- WMoSe3S [P-6m2]: r2SCAN and r2SCAN+rVV10 (remark: signs depend on the cell's orientation) ionic Pockels coefficient r22 -0.03 pm/V
- ordered BaTe0.5Se0.5 [Pmmn]: r2SCAN with spin–orbit coupling intrinsic carrier conc. (T = 900 K) 1.3e+15 cm^-3